## GaAl4Sb5 (space group Cm), substitutional tellurium on the antimony site (next to 4 Al), 1 in 15
GGA-PBEsol results
substitutional energy: 0.47 eV

## Rb3Cr2Cl9 (space group P63/mmc), neutral chlorine vacancy (5-fold site), 28-atom cell, from the pure elements
GGA-PBEsol results
formation energy E_f: 2.31 eV